Computed values

With DFT-r2SCAN, we obtain for As3BGaIn4P3 (Cm) a mean nearest-neighbour (NN) distance of gallium for a coordination number of 4 of 2.387 Å and a mean nearest-neighbour (NN) distance of boron for a coordination number of 4 of 2.172 Å.
With DFT-PBE, we obtain for the Al2As3Ga (100) surface (I-4m2) (8.1 Å film) an electron affinity of 4.10 eV.
With RPBE, we obtain for CdMg2O3 (Cm) an E_f of -1.99 eV/atom.
Calculations on the L10 AuCu (110) surface (12.1 Å film) with PBE+D3(BJ) yield a calculated Eg of 0.00 eV.
With MACE-MPA-0 (machine-learned potential), we obtain for the B8FeMn (110) surface (P2/m) (7.5 Å film) an E_surf of 1.98 J m-2.
Calculations on a two-dimensional (2D) nanosheet of manganese selenophosphate (MnPSe3) (R-3) (2 layers) with rev-vdW-DF2 (remark: not the ground state) yield a DOS near EF (about ±0.2 eV) of 0.418 states/eV per atom, an electron spin polarization in an energy window around EF of 51.09 % and a maximum spin magnetic moment on a single atom of 4.026 Bohr magnetons.
Calculations on the CSi7 (010) surface (Cm) (3.6 Å film) with DFT-r2SCAN yield an IP of 5.23 eV.
With DFT-PBE, we obtain for Al2GaN8Nb3 (Pm) an electron effective mass of 1.06 m0.
Calculations on the (11-20) surface of CuPt-ordered InGaSb2 (R3m) (11.2 Å film) with DFT-PBE yield a calculated lowest direct bandgap of 0.527 eV. Experiment gives bulk Ga0.5In0.5Sb (alloy, F-43m) a band gap of 0.43 eV.
With DFT-PBEsol, we obtain for the CdHgTe3Zn (010) surface (Imm2) (9.0 Å film) an IP of 5.07 eV.
With MACE-MPA-0+D3(BJ) (machine-learned potential), we obtain for BaHfO6SrTi (Pmmm) a modulus of rigidity (Hill average) of 102.3 GPa, a VRH-averaged elastic modulus E of 256.1 GPa, a highest Gamma-point phonon wavenumber of the calculated cell of 773.5 1/cm, a Voigt-Reuss-Hill Poisson ratio ν_VRH of 0.252, a longitudinal wave velocity of the polycrystalline aggregate of 6.733 km/s and a transverse sound velocity vt of the polycrystalline aggregate of 3.877 km/s.
Calculations on the (110) surface of zinc-blende SiGe (F-43m) (7.9 Å film, hydrogen-capped) with HSE06@PBE yield an IP of 4.90 eV.
With PET-MAD-S 1.6+D3(BJ) (machine-learned potential), we obtain for a two-dimensional (2D) nanosheet of HfPtSe4 (C2/m) (1 layer) an energy of cleavage of 0.37 J m-2.
Calculations on Bi substituting for Se (next to 3 W) in WTaSe2Te2 (P3m1) (1 in 8) with DFT (LDA) (remark: doubtful: it includes the strain energy of another functional's geometry) yield a ΔE_sub of 2.09 eV.
Calculations on N substituting for S in In2SeS (P-6m2) (1 in 8) with PBE+D3(BJ) (remark: doubtful: the moment doesn't fit the electron count, so bands are partly filled on this k-mesh) yield a total magnetization of the cell of 0.799 Bohr magnetons and a maximum spin magnetic moment on a single atom of 0.237 Bohr magnetons.
Calculations on Te at the P position (site 1 of 2) in anti-bixbyite trimagnesium diphosphide (1 in 16) with DFT-PBE (remark: doubtful: it includes the strain energy of another functional's geometry) yield a ΔE_sub of 1.56 eV.